Computed values

Formula, Symmetry, Functional, Magnetic moment [μB per atom]
RbFeBrCl2, I4/mcm, r2SCAN, 0.0
Hg4OF6, Fd-3m, r2SCAN, 0.0
CsZn4Sb3, P4/mmm, r2SCAN, 0.0
InYSr2Te4, C2/m, r2SCAN, 0.0
barium hexafluoridorhodate(IV) (BaRhF6), R-3m, r2SCAN, 0.1
tetragonal perovskite Ti2BiKO6, -, r2SCAN, 0.0
aluminum(III) oxide (Al2O3), P-31c, HSE06, 0.0
natisite-type TiLi2GeO5, -, HSE06, 0.0